First-principles data

| Compound | Symmetry | Functional | Remark | net magnetic moment μ [Bohr magnetons per atom] |
|---|---|---|---|---|
| Ni₅V₂O₁₀F₂ | C2, monoclinic | r2SCAN+rVV10 | the magnetic order is undecided | 0.1 |
| Ta3Co | I4/mcm | PBE | - | 0.0 |